Calculated properties

When the reaction SnH3* + H* → SnH2* + H2(g) (elimination from an adsorbed fragment; the group's H leaves with the other site's H) at two bonded surface atoms (Ge-SnH3 and Ge-H) on otherwise hydrogen-covered (110) surface of silicon (1.25 nm² supercell) is calculated with HSE06-D3(BJ)//r²SCAN+rVV10 (remark: its k-points omit Γ, so the gap may be too wide; the path's product lies well above the lowest), the theoretical thin-slab band gap including surface states after the reaction and removal of any gaseous product is 1.55 eV, the E_HOMO − E_vac of the slab after the reaction step with any gaseous product removed is -5.04 eV and the lowest unoccupied energy level of the product slab with respect to vacuum, without any gaseous by-product is -3.49 eV.

We ran HSE06-D3(BJ)//r²SCAN+rVV10 on the etch step H(g) → H (on the site's neighbour Ge), with the surface's Ge-Ge parted (the first reaction of H• near the Ge-Ge back bond of (*Ge)2GeH2; once the site has reacted with 1 H2) on Ge(100)-(2×1):H with one H per dimer atom (1.28 nm² surface cell) (remark: its k-points omit Γ, so the gap may be too wide) and found that its theoretical energy gap Eg of the thin slab with its surface states prior to the reaction is 1.85 eV, its E_HOMO (slab, before reaction, vs. vacuum) is -5.12 eV, its lowest unoccupied level of the slab relative to the vacuum level before reaction is -3.27 eV and its theoretical band gap of the thin slab with adsorbed products, including surface states is 0.90 eV.

When the etch step (*Si)(*SiH)2Si• + SF4(g) → (*Si)(*SiH)2SiF + SF3(g) (the dangling bond taking F from SF4) on H-terminated Si(110) (one H per surface Si atom) (1.25 nm² surface cell) is calculated with r²SCAN+rVV10 (remark: a structure isn't fully relaxed; its k-points omit Γ, so the gap may be too wide), the theoretical thin-slab band gap including surface states after the reaction step and removal of any gaseous product is 2.08 eV.

We ran HSE06-D3(BJ)//r²SCAN+rVV10 on the reaction O-Zr(C5H5)(NMe2)2* + O → O-Zr(C5H5)(NMe2)(NMeCH2)* + OH (hydrogen abstraction by a radical; following O-H* + ZrCp(NMe2)3 → O-Zr(C5H5)(NMe2)2* + HNMe2; the grafted Zr is bonded to one O of the surface) on OH-terminated α-cristobalite SiO2(101) with 4.9 OH nm⁻² as single silanols (1.63 nm² supercell) and found that its theoretical initial band gap Eg of the thin slab with its surface states is 4.97 eV, its pre-reaction HOMO level of the slab relative to E_vac is -5.95 eV, its slab LUMO energy relative to vacuum before the reaction step is -0.98 eV, its theoretical thin-slab band gap including surface states after the reaction and removal of any gaseous product is 2.13 eV, its E_HOMO − E_vac of the slab after the reaction step with any gaseous product removed is -4.02 eV and its lowest unoccupied energy level of the product slab with respect to vacuum, without any gaseous by-product is -1.89 eV.